formula	system	method	remark	result
β-Si3N4(0001) (NH2: 6.0 nm⁻², NH: 6.0 nm⁻²)	etch step (*N)SiF3 + PF3(g) → *N(PF2) + SiF4(g) (PF3 breaking the last Si-N back bond; once the site has reacted with 2 HF), in-plane cell area of 1.50 nm²	HSE06-D3(BJ)//r2SCAN+rVV10 with a ωB97M-V cluster correction	not checked against measurements; a better way to the gas may need less	desorption energy of the gaseous product 0.26 eV
Si(110):H (1 H per top Si)	etch step (*Si)(*SiH)2Si• + Br2(g) → (*Si)(*SiH)2SiBr + Br(g) (the dangling bond taking Br from Br2), in-plane cell area of 1.25 nm²	rev-vdW-DF2//r2SCAN+rVV10	not checked against measurements	desorption energy of the gaseous product 0.62 eV
Rh(111) whose terrace holds 1.0 F atoms per nm²	etch step *RhF3 + *F → RhF4(g) (the Rh is an adatom, and takes F from the terrace), cell area 0.99 nm²	rev-vdW-DF2//r2SCAN+rVV10	not checked against measurements; its electronic state is in doubt; r2SCAN+rVV10's magnetism here may be an artefact; the open-shell product is less sure	desorption energy of the gaseous product 3.75 eV; desorption energy of the gaseous product (from its lowest adsorbed form found) 3.93 eV
otherwise clean InN(10-10) surface	reaction NH3(g) + CH3* → NH2* + CH4(g) (exchange with a surface group; the molecule's H atom bonds to the surface group's C atom, and the rest of the molecule stays on the surface) at a surface In atom, H bonded to a neighbouring N, A = 1.61 nm² per cell	r2SCAN+rVV10	not checked against measurements; includes a rearrangement after desorption	desorption energy of the gaseous product -0.06 eV
W(110) whose terrace holds 0.9 F atoms per nm²	etch step *WF5 + *F → WF6(g) (the W is an adatom, and takes F from the terrace), cell area 1.13 nm²	RPBE//r2SCAN+rVV10	not checked against measurements	desorption energy of the gaseous product 0.27 eV
bare α-quartz SiO2(0001) closed by siloxane bridges	etch step (*O)3SiF + HF(g) + H2O(g) → (*O)2SiF2 + *OH + H2O(g) (HF breaking the Si-O back bond, with H2O as the proton's relay; once the site has reacted with 1 HF), in-plane cell area of 1.44 nm²	RPBE//r2SCAN+rVV10	not checked against measurements; a better way to the gas may need less	desorption energy of the gaseous product 0.12 eV
3/4-ML Cl-covered GaN(0001) (ML = one Cl per top Ga)	ligand transfer Cl* + HCOOH → HCOO* + HCl, which hands HCOO to a top Ga atom (originally bonded to 3 N and 2 Cl), cell area 1.05 nm²	HSE06-D3(BJ)//r2SCAN+rVV10	not checked against measurements; includes a rearrangement after desorption; other bonds change too; the polar slab has an unscreened field; the product has a lower form	desorption energy of the gaseous product 0.05 eV
a-Al2O3 surface, OH coverage 7.2 nm⁻²	etch step *Al + *OH + HI(g) → *Al-I + H2O(g) (HI turning OH into H2O), cell area 1.11 nm²	HSE06-D3(BJ)//r2SCAN+rVV10	not checked against measurements; a better way to the gas may need less; one patch of a glass that a learned potential made; other bonds change too; the surface is metastable, as it has a lower form	desorption energy of the gaseous product 0.55 eV
LaF3(0001)	ligand transfer F* + SiBr(CH3)3 → Br* + SiF(CH3)3, which hands Br to a top La atom (originally bonded to 9 F), 1.33 nm² cell	rev-vdW-DF2//r2SCAN+rVV10	not checked against measurements; includes a rearrangement after desorption	desorption energy of the gaseous product -0.41 eV
bare In0.5Ga0.5As(110) slab	etch step *Ga + *AsH2 + HBr(g) → *Ga-Br + AsH3(g) (HBr turning AsH2 into AsH3, with its Br going to Ga; once the site has reacted with 2 HBr), in-plane cell area of 1.46 nm²	RPBE//r2SCAN+rVV10	not checked against measurements; a better way to the gas may need less; includes a rearrangement after desorption; the alloy is an ordered stand-in	desorption energy of the gaseous product -0.68 eV
clean (100) surface of ZrN	etch step *NH2 + *NH → *N + NH3(g) (NH3 forming from NH2 and a neighbouring NH; once the site has reacted with 3 HCl), cell area 1.36 nm²	r2SCAN+rVV10	not checked against measurements; its electronic state is in doubt	desorption energy of the gaseous product 1.38 eV
β-ZrF4(-111) surface	ligand transfer F* + SOCl2 → Cl* + SOFCl, which hands Cl to a top Zr atom (originally bonded to 6 F), cell area 1.80 nm²	rev-vdW-DF2//r2SCAN+rVV10	not checked against measurements; includes a rearrangement after desorption	desorption energy of the gaseous product -0.31 eV